Q: What does r2SCAN give for Cu substituting for Au in A15 Zr3Au [Pm-3n] (1 in 8)?
A: The substitution energy is 1.7 eV.

Task: estimate the HSE06 result for Se replacing As (SeAs) in In4AlP3As2 [#8] (1/6 substitution) (remark: doubtful: it includes the strain energy of another functional's geometry).
Answer: substitution energy 0.6 eV